Calculated properties

## α-quartz SiO2 in #154, Ge–Na complex (Ge_Si–Na_i), net spin 0 μB at charge +1 and 1 μB at charge 0, in a metastable form at charge 0
HISS results
remark: one charge is never the lowest (negative U); from an extrapolated curve; such values missed their lab check
E(q = 0, R_eq of q = +1) − E(q = 0, R_eq of q = 0): 2.92 eV
Huang–Rhys factor in charge state 0, starting from the geometry of charge state +1: 90

## bixbyite In2O3, Sn–vacancy complex (Sn_In–Va_In), on the In site with 6 O neighbours at a mean 2.18 Å and the In site with 6 O neighbours at a mean 2.19 Å, net spin 2 μB at charge +2 and 1 μB at charge +1
DD-r2SCAN results
remark: such values missed their lab check
E(q = +2, R_eq of q = +1) − E(q = +2, R_eq of q = +2): 1.05 eV
Huang–Rhys factor in charge state +2, starting from the geometry of charge state +1: 33
accepting-mode phonon energy ħΩ for charge state +2, along the +2/+1 configuration coordinate: 28 meV
E(q = +1, R_eq of q = +2) − E(q = +1, R_eq of q = +1): 1.17 eV
Huang–Rhys factor in charge state +1, starting from the geometry of charge state +2: 33
accepting-mode phonon energy ħΩ for charge state +1, along the +2/+1 configuration coordinate: 31 meV

## m-HfO2, W–H complex (W_Hf–H_i), net spin 0 μB at charge +3 and 1 μB at charge +2
r²SCAN results
remark: the pair isn't bound at some charges; such values missed their lab check
E(q = +3, R_eq of q = +2) − E(q = +3, R_eq of q = +3): 0.83 eV
Huang–Rhys factor in charge state +3, starting from the geometry of charge state +2: 15
accepting-mode phonon energy ħΩ for charge state +3, along the +3/+2 configuration coordinate: 46 meV
E(q = +2, R_eq of q = +3) − E(q = +2, R_eq of q = +2): 0.86 eV
Huang–Rhys factor in charge state +2, starting from the geometry of charge state +3: 16
accepting-mode phonon energy ħΩ for charge state +2, along the +3/+2 configuration coordinate: 46 meV

## monoclinic Ga2O3, vacancy–H complex (Va_Ga–H_i), on the Ga site with 4 O neighbours at a mean 1.84 Å, net spin 1 μB at charge +1 and 2 μB at charge 0, in a metastable form at charge +1
DD-r2SCAN results
remark: may be a broken-symmetry spin state; one charge is never the lowest (negative U); the spin is unsure; such values missed their lab check
E(q = +1, R_eq of q = 0) − E(q = +1, R_eq of q = +1): 1.36 eV
Huang–Rhys factor in charge state +1, starting from the geometry of charge state 0: 32
accepting-mode phonon energy ħΩ for charge state +1, along the +1/0 configuration coordinate: 37 meV
E(q = 0, R_eq of q = +1) − E(q = 0, R_eq of q = 0): 1.44 eV
Huang–Rhys factor in charge state 0, starting from the geometry of charge state +1: 32
accepting-mode phonon energy ħΩ for charge state 0, along the +1/0 configuration coordinate: 41 meV

## alpha-Al2O3 in R-3c, Sn on Al's site, net spin 1 μB at charge 0 and 0 μB at charge -1
DD-r2SCAN results
remark: one charge is never the lowest (negative U); such values missed their lab check
E(q = 0, R_eq of q = -1) − E(q = 0, R_eq of q = 0): 1.62 eV
Huang–Rhys factor in charge state 0, starting from the geometry of charge state -1: 31
accepting-mode phonon energy ħΩ for charge state 0, along the 0/-1 configuration coordinate: 45 meV
E(q = -1, R_eq of q = 0) − E(q = -1, R_eq of q = -1): 1.68 eV
Huang–Rhys factor in charge state -1, starting from the geometry of charge state 0: 34
accepting-mode phonon energy ħΩ for charge state -1, along the 0/-1 configuration coordinate: 43 meV

## diamond cubic Si in #227, Zn–Cu complex (Zn_Si–Cu_i), net spin 1 μB at charge 0 and 0 μB at charge -1
HISS results
remark: such values missed their lab check
E(q = 0, R_eq of q = -1) − E(q = 0, R_eq of q = 0): 0.14 eV
Huang–Rhys factor in charge state 0, starting from the geometry of charge state -1: 7.5
accepting-mode phonon energy ħΩ for charge state 0, along the 0/-1 configuration coordinate: 19 meV
E(q = -1, R_eq of q = 0) − E(q = -1, R_eq of q = -1): 0.17 eV
Huang–Rhys factor in charge state -1, starting from the geometry of charge state 0: 7.1
accepting-mode phonon energy ħΩ for charge state -1, along the 0/-1 configuration coordinate: 23 meV

## m-ZrO2, Zr-site Fe (Fe_Zr), net spin 4 μB at charge 0 and 5 μB at charge -1
r²SCAN results
remark: the spin is unsure; from an extrapolated curve; such values missed their lab check
E(q = 0, R_eq of q = -1) − E(q = 0, R_eq of q = 0): 0.87 eV
Huang–Rhys factor in charge state 0, starting from the geometry of charge state -1: 21

## tetragonal SrTiO3 in I4/mcm, Mn on Ti's site, net spin 4 μB at charge -1 and 5 μB at charge -2
HSE results
remark: depends on the cell's size; may include a distortion of the host itself; from an extrapolated curve; such values missed their lab check
E(q = -2, R_eq of q = -1) − E(q = -2, R_eq of q = -2): 1.35 eV
Huang–Rhys factor in charge state -2, starting from the geometry of charge state -1: 33

## zinc blende GaAs, W interstitial defect (W_i), net spin 1 μB at charge +1 and 0 μB at charge 0
DD-r2SCAN results
remark: such values missed their lab check
E(q = +1, R_eq of q = 0) − E(q = +1, R_eq of q = +1): 0.18 eV
Huang–Rhys factor in charge state +1, starting from the geometry of charge state 0: 14
accepting-mode phonon energy ħΩ for charge state +1, along the +1/0 configuration coordinate: 12 meV
E(q = 0, R_eq of q = +1) − E(q = 0, R_eq of q = 0): 0.18 eV
Huang–Rhys factor in charge state 0, starting from the geometry of charge state +1: 12
accepting-mode phonon energy ħΩ for charge state 0, along the +1/0 configuration coordinate: 14 meV

## diamond (C), vacancy–H complex (Va_C–H_i), net spin 2 μB at charge -1 and 1 μB at charge -2
HSE results
remark: such values missed their lab check
E(q = -1, R_eq of q = -2) − E(q = -1, R_eq of q = -1): 0.15 eV
Huang–Rhys factor in charge state -1, starting from the geometry of charge state -2: 1.8
accepting-mode phonon energy ħΩ for charge state -1, along the -1/-2 configuration coordinate: 87 meV
E(q = -2, R_eq of q = -1) − E(q = -2, R_eq of q = -2): 0.14 eV
Huang–Rhys factor in charge state -2, starting from the geometry of charge state -1: 1.7
accepting-mode phonon energy ħΩ for charge state -2, along the -1/-2 configuration coordinate: 82 meV

## B1 MgO, Mg-site Ti (Ti_Mg), net spin 1 μB at charge +1 and 2 μB at charge 0
HISS results
remark: such values missed their lab check
E(q = +1, R_eq of q = 0) − E(q = +1, R_eq of q = +1): 1.39 eV
Huang–Rhys factor in charge state +1, starting from the geometry of charge state 0: 17
accepting-mode phonon energy ħΩ for charge state +1, along the +1/0 configuration coordinate: 79 meV
E(q = 0, R_eq of q = +1) − E(q = 0, R_eq of q = 0): 1.40 eV
Huang–Rhys factor in charge state 0, starting from the geometry of charge state +1: 17
accepting-mode phonon energy ħΩ for charge state 0, along the +1/0 configuration coordinate: 78 meV

## hexagonal La2O3, O-site N (N_O), net spin 1 μB at charge 0 and 0 μB at charge -1
HSE results
remark: such values missed their lab check
E(q = 0, R_eq of q = -1) − E(q = 0, R_eq of q = 0): 0.87 eV
Huang–Rhys factor in charge state 0, starting from the geometry of charge state -1: 28
accepting-mode phonon energy ħΩ for charge state 0, along the 0/-1 configuration coordinate: 24 meV
E(q = -1, R_eq of q = 0) − E(q = -1, R_eq of q = -1): 0.89 eV
Huang–Rhys factor in charge state -1, starting from the geometry of charge state 0: 29
accepting-mode phonon energy ħΩ for charge state -1, along the 0/-1 configuration coordinate: 24 meV

## wurtzite AlN, Mg–vacancy complex (Mg_Al–Va_Al), net spin 2 μB at charge +2 and 1 μB at charge +1, in a metastable form at charge +1
HISS results
remark: the same atoms are lower as another defect; one charge is never the lowest (negative U); from an extrapolated curve; such values missed their lab check
E(q = +2, R_eq of q = +1) − E(q = +2, R_eq of q = +2): 0.88 eV
Huang–Rhys factor in charge state +2, starting from the geometry of charge state +1: 12

## 4H-SiC in #186, Mg–Ti complex (Mg_Si–Ti_Si), on the hexagonal site of Si and the quasi-cubic site of Si, net spin 3 μB at charge +1 and 2 μB at charge 0
DD-r2SCAN results
remark: the spin is unsure; the pair isn't bound at some charges; such values missed their lab check
E(q = +1, R_eq of q = 0) − E(q = +1, R_eq of q = +1): 0.31 eV
Huang–Rhys factor in charge state +1, starting from the geometry of charge state 0: 4.9
accepting-mode phonon energy ħΩ for charge state +1, along the +1/0 configuration coordinate: 54 meV
E(q = 0, R_eq of q = +1) − E(q = 0, R_eq of q = 0): 0.30 eV
Huang–Rhys factor in charge state 0, starting from the geometry of charge state +1: 4.4
accepting-mode phonon energy ħΩ for charge state 0, along the +1/0 configuration coordinate: 57 meV

## rutile SnO2 in #136, Sn-site Cd (Cd_Sn), net spin 2 μB at charge 0 and 1 μB at charge -1
r²SCAN results
remark: such values missed their lab check
E(q = 0, R_eq of q = -1) − E(q = 0, R_eq of q = 0): 0.48 eV
Huang–Rhys factor in charge state 0, starting from the geometry of charge state -1: 9.1
accepting-mode phonon energy ħΩ for charge state 0, along the 0/-1 configuration coordinate: 36 meV
E(q = -1, R_eq of q = 0) − E(q = -1, R_eq of q = -1): 0.51 eV
Huang–Rhys factor in charge state -1, starting from the geometry of charge state 0: 9.3
accepting-mode phonon energy ħΩ for charge state -1, along the 0/-1 configuration coordinate: 40 meV

## anatase (TiO2), Ti-site Mn (Mn_Ti), net spin 4 μB at charge -1 and 5 μB at charge -2
r²SCAN results
remark: one charge would lose its carrier to a band; from an extrapolated curve; such values missed their lab check
E(q = -2, R_eq of q = -1) − E(q = -2, R_eq of q = -2): 0.81 eV
Huang–Rhys factor in charge state -2, starting from the geometry of charge state -1: 21

## zinc blende ZnS, S-site N (N_S), net spin 1 μB at charge +2 and 0 μB at charge +1
DD-r2SCAN results
remark: it has rearranged away from the named sites; from an extrapolated curve; such values missed their lab check
E(q = +2, R_eq of q = +1) − E(q = +2, R_eq of q = +2): 0.79 eV
Huang–Rhys factor in charge state +2, starting from the geometry of charge state +1: 52

## beta-Si3N4, P–vacancy complex (P_Si–Va_N), on the N site with 3 Si neighbours at a mean 1.74 Å, net spin 0 μB at charge +2 and 1 μB at charge +1
HISS results
remark: one charge is never the lowest (negative U); such values missed their lab check
E(q = +2, R_eq of q = +1) − E(q = +2, R_eq of q = +2): 2.10 eV
E(q = +1, R_eq of q = +2) − E(q = +1, R_eq of q = +1): 1.00 eV

## ZnTe in #216, Zn-site Cu (Cu_Zn), net spin 1 μB at charge 0 and 0 μB at charge -1
HISS results
remark: from an extrapolated curve; such values missed their lab check
E(q = 0, R_eq of q = -1) − E(q = 0, R_eq of q = 0): 0.08 eV
Huang–Rhys factor in charge state 0, starting from the geometry of charge state -1: 6.1

## wurtzite ZnO in #186, N–vacancy complex (N_O–Va_Zn), net spin 2 μB at charge +1 and 1 μB at charge 0, in a metastable form at charge +1
HISS results
remark: one charge is never the lowest (negative U); such values missed their lab check
E(q = +1, R_eq of q = 0) − E(q = +1, R_eq of q = +1): 1.49 eV
Huang–Rhys factor in charge state +1, starting from the geometry of charge state 0: 45
accepting-mode phonon energy ħΩ for charge state +1, along the +1/0 configuration coordinate: 30 meV
accepting-mode phonon energy ħΩ for charge state 0, along the +1/0 configuration coordinate: 36 meV
emission linewidth at 0 K for hole capture by the 0 charge state: 0.52 eV

## zinc-blende SiGe in F-43m, Sb on Si's site next to a vacancy of Si, an ordered alloy, net spin 0 μB at charge +1 and 1 μB at charge 0
HISS results
remark: the same atoms are lower as another defect; a lower electronic state was found; the spin is unsure; such values missed their lab check
E(q = +1, R_eq of q = 0) − E(q = +1, R_eq of q = +1): 0.13 eV
Huang–Rhys factor in charge state +1, starting from the geometry of charge state 0: 10
accepting-mode phonon energy ħΩ for charge state +1, along the +1/0 configuration coordinate: 13 meV
E(q = 0, R_eq of q = +1) − E(q = 0, R_eq of q = 0): 0.14 eV
Huang–Rhys factor in charge state 0, starting from the geometry of charge state +1: 11
accepting-mode phonon energy ħΩ for charge state 0, along the +1/0 configuration coordinate: 13 meV

## HfZrO4 in Pc, W on Hf's site next to interstitial H, net spin 1 μB at charge +2 and 2 μB at charge +1, in a metastable form at charge +2
HISS results
remark: the pair isn't bound at some charges; such values missed their lab check
E(q = +2, R_eq of q = +1) − E(q = +2, R_eq of q = +2): 0.97 eV
Huang–Rhys factor in charge state +2, starting from the geometry of charge state +1: 15
accepting-mode phonon energy ħΩ for charge state +2, along the +2/+1 configuration coordinate: 57 meV
E(q = +1, R_eq of q = +2) − E(q = +1, R_eq of q = +1): 0.96 eV
Huang–Rhys factor in charge state +1, starting from the geometry of charge state +2: 16
accepting-mode phonon energy ħΩ for charge state +1, along the +2/+1 configuration coordinate: 55 meV

## 2H-MoS2 in P63/mmc, interstitial H, net spin 1 μB at charge 0 and 0 μB at charge -1
HSE results
remark: such values missed their lab check
E(q = 0, R_eq of q = -1) − E(q = 0, R_eq of q = 0): 0.10 eV
Huang–Rhys factor in charge state 0, starting from the geometry of charge state -1: 4.6
accepting-mode phonon energy ħΩ for charge state 0, along the 0/-1 configuration coordinate: 21 meV
E(q = -1, R_eq of q = 0) − E(q = -1, R_eq of q = -1): 0.13 eV
Huang–Rhys factor in charge state -1, starting from the geometry of charge state 0: 5.0
accepting-mode phonon energy ħΩ for charge state -1, along the 0/-1 configuration coordinate: 27 meV

## BN in F-43m, Mg on B's site, net spin 1 μB at charge 0 and 0 μB at charge -1
HSE results
remark: from an extrapolated curve; such values missed their lab check
E(q = 0, R_eq of q = -1) − E(q = 0, R_eq of q = 0): 0.34 eV
Huang–Rhys factor in charge state 0, starting from the geometry of charge state -1: 2.9

## wurtzite GaN in P63mc, P on N's site next to interstitial F, net spin 0 μB at charge +1 and 1 μB at charge 0
HSE results
remark: one charge is never the lowest (negative U); such values missed their lab check
E(q = +1, R_eq of q = 0) − E(q = +1, R_eq of q = +1): 1.62 eV

## zinc-blende BP in F-43m, Ir on B's site
r2SCAN with HSE06 band edges results
remark: unreliable, as a larger cell changes the relaxation energy greatly
relaxation energy for electron capture in charge state +1: 0.29 eV
average phonon energy ⟨ħω⟩ for electron trapping at a defect of charge +1: 45 meV

## wurtzite BeO in #186, Be-site Li (Li_Be), net spin 1 μB at charge 0 and 0 μB at charge -1
HISS results
remark: from an extrapolated curve; such values missed their lab check
E(q = 0, R_eq of q = -1) − E(q = 0, R_eq of q = 0): 1.46 eV
Huang–Rhys factor in charge state 0, starting from the geometry of charge state -1: 16

## cubic GaP, vacant P site (Va_P), net spin 1 μB at charge +2 and 0 μB at charge +1
HSE results
remark: one charge is never the lowest (negative U); from an extrapolated curve; such values missed their lab check
E(q = +2, R_eq of q = +1) − E(q = +2, R_eq of q = +2): 0.70 eV
Huang–Rhys factor in charge state +2, starting from the geometry of charge state +1: 66

## hafnon (HfSiO4), Hf-site Sb (Sb_Hf), net spin 0 μB at charge -3 and 1 μB at charge -4
HISS results
remark: one charge is never the lowest (negative U); such values missed their lab check
E(q = -3, R_eq of q = -4) − E(q = -3, R_eq of q = -3): 1.61 eV
Huang–Rhys factor in charge state -3, starting from the geometry of charge state -4: 50
accepting-mode phonon energy ħΩ for charge state -3, along the -3/-4 configuration coordinate: 28 meV
E(q = -4, R_eq of q = -3) − E(q = -4, R_eq of q = -4): 1.37 eV
Huang–Rhys factor in charge state -4, starting from the geometry of charge state -3: 44
accepting-mode phonon energy ħΩ for charge state -4, along the -3/-4 configuration coordinate: 26 meV

## tetragonal GeO2, Ge-site Tc (Tc_Ge), net spin 2 μB at charge +1 and 3 μB at charge 0
r²SCAN results
remark: such values missed their lab check
E(q = +1, R_eq of q = 0) − E(q = +1, R_eq of q = +1): 0.74 eV
Huang–Rhys factor in charge state +1, starting from the geometry of charge state 0: 9.3
accepting-mode phonon energy ħΩ for charge state +1, along the +1/0 configuration coordinate: 72 meV
E(q = 0, R_eq of q = +1) − E(q = 0, R_eq of q = 0): 0.77 eV
Huang–Rhys factor in charge state 0, starting from the geometry of charge state +1: 9.7
accepting-mode phonon energy ħΩ for charge state 0, along the +1/0 configuration coordinate: 74 meV

## ZnGaInO4 in #10, W–O complex (W_In–O_i), with its cations ordered, on the In site with 6 O neighbours at a mean 2.19 Å, net spin 1 μB at charge +2 and 0 μB at charge +1, in a metastable form at charge +2
r²SCAN results
remark: one charge is never the lowest (negative U); one charge would lose its carrier to a band; from an extrapolated curve; such values missed their lab check
E(q = +2, R_eq of q = +1) − E(q = +2, R_eq of q = +2): 0.86 eV
Huang–Rhys factor in charge state +2, starting from the geometry of charge state +1: 45

## zinc blende InP in #216, In-site Nb (Nb_In), net spin 1 μB at charge +1 and 2 μB at charge 0
HSE results
remark: such values missed their lab check
E(q = +1, R_eq of q = 0) − E(q = +1, R_eq of q = +1): 0.14 eV
Huang–Rhys factor in charge state +1, starting from the geometry of charge state 0: 6.0
accepting-mode phonon energy ħΩ for charge state +1, along the +1/0 configuration coordinate: 22 meV
E(q = 0, R_eq of q = +1) − E(q = 0, R_eq of q = 0): 0.14 eV
Huang–Rhys factor in charge state 0, starting from the geometry of charge state +1: 5.9
accepting-mode phonon energy ħΩ for charge state 0, along the +1/0 configuration coordinate: 22 meV